Simulation summary

formula, symmetry, functional, enthalpy of formation [eV per atom], expt.
orthorhombic KAuO₂, "Pmmm, orthorhombic", r2SCAN+rVV10, -0.9, -
monoclinic Zr₄InN, "P2/m, monoclinic", r2SCAN meta-GGA, -0.8, -
tetragonal BaMn₂Sb₂, "I4/mmm, tetragonal", r2SCAN meta-GGA, -0.7, -
rhombohedral KIO₃, "R3c, rhombohedral", r2SCAN meta-GGA, -1.0, KIO3 (P1): formation enthalpy = -508.4 kJ/mol (298 K)
tetragonal ZrSiTe, "P4/nmm, tetragonal", r2SCAN+rVV10, -0.9, -
rhombohedral TiSnS₂, "R-3m, rhombohedral", r2SCAN meta-GGA, -1.1, -
tetragonal La₅ZnI₄, "I4/m, tetragonal", r2SCAN+rVV10, -1.0, -
rhombohedral NiInF₆, "R-3, rhombohedral", r2SCAN meta-GGA, -2.3, -
cubic ZrVF₆, "Fm-3m, cubic", r2SCAN meta-GGA, -3.7, -
CuAu-ordered GaAlAs₂, "P-4m2, tetragonal", HSE06 hybrid DFT, -0.5, -
tetragonal Zr₃Te₂, "I4/mmm, tetragonal", r2SCAN meta-GGA, -0.8, -
rhombohedral Y₂Ti₂Co₁₅, "R-3m, rhombohedral", r2SCAN meta-GGA, -0.1, -
orthorhombic ScBC, "Cmcm, orthorhombic", r2SCAN meta-GGA, -0.6, -
cubic Hf₃Ni₃Sb₄, "I-43d, cubic", HSE06 hybrid DFT, -0.7, -
rhombohedral Ti₂Al₄C₅, "R-3m, rhombohedral", r2SCAN meta-GGA, -0.4, -
monoclinic NiAuSb₄, "P2₁/c, monoclinic", r2SCAN meta-GGA, -0.1, -
hexagonal ScCo₆Ge₆, "P6/mmm, hexagonal", r2SCAN meta-GGA, -0.2, -
orthorhombic SrCo₂Ga₃, "Cmcm, orthorhombic", r2SCAN meta-GGA, -0.3, -
tetragonal CaNi₂Ge₂, "I4/mmm, tetragonal", r2SCAN meta-GGA, -0.6, -
Rb2KMoCl6, Fm-3m, HSE06 hybrid DFT, -1.7, -
Zn2Hf5N3, R-3m, r2SCAN meta-GGA, -1.2, -
tetragonal Ti₆C₂O, "P4₂/mnm, tetragonal", r2SCAN meta-GGA, -1.2, -
hexagonal SrIn₅, "P6/mmm, hexagonal", r2SCAN meta-GGA, -0.3, -
tetragonal Fe₅GeB₂, "I4/mcm, tetragonal", r2SCAN meta-GGA, -0.2, -